Calculated properties

Compound	Space group	Case	Theory	Result
L10 MnAl	-	double counting: fixed, kelvin: 600	r2SCAN+DMFT at 600 K with a fixed double counting	share of the density of states projected onto magnetic ions at the poorer gap edge in dynamical mean-field theory (0 if there is no gap or a wide band sets it) 0.00 %
Fe4Ni3	P-1	-	r2SCAN+DMFT at 600 K with a fixed double counting	share of the density of states projected onto magnetic ions at the poorer gap edge in dynamical mean-field theory (0 if there is no gap or a wide band sets it) 0.00 %; mean persistent Fe moment (DMFT) 1.82 μ_B
hexagonal NbCrGe	P-62m	double counting: fixed, bands: pbesol, kelvin: 600	PBEsol+DMFT at 600 K with a fixed double counting	share of the density of states projected onto magnetic ions at the poorer gap edge in dynamical mean-field theory (0 if there is no gap or a wide band sets it) 0.00 %; mean persistent Cr moment (DMFT) 0.41 μ_B
cubic Ta2WRu	Fm-3m	-	r2SCAN+DMFT at 600 K with a fixed double counting	share of the density of states projected onto magnetic ions at the poorer gap edge in dynamical mean-field theory (0 if there is no gap or a wide band sets it) 0.00 %
hexagonal Sc2Fe3Si	P63/mmc	-	r2SCAN+DMFT at 600 K with a fixed double counting	share of the density of states projected onto magnetic ions at the poorer gap edge in dynamical mean-field theory (0 if there is no gap or a wide band sets it) 0.00 %; mean persistent Fe moment (DMFT) 1.01 μ_B
orthorhombic YMoO3	Pnma	-	r2SCAN+DMFT at 600 K	share of the density of states projected onto magnetic ions at the poorer gap edge in dynamical mean-field theory (0 if there is no gap or a wide band sets it) 77 %
murdochite-type Ni6MnO8	-	double counting: following, bands: r2scan, kelvin: 600	r2SCAN+DMFT at 600 K with no U on the anions	share of the density of states projected onto magnetic ions at the poorer gap edge in dynamical mean-field theory (0 if there is no gap or a wide band sets it) 2 %
monoclinic Cu2CoSiO5	C2/m	double counting: fixed, bands: r2scan, kelvin: 600	r2SCAN+DMFT at 600 K with a fixed double counting	share of the density of states projected onto magnetic ions at the poorer gap edge in dynamical mean-field theory (0 if there is no gap or a wide band sets it) 40 %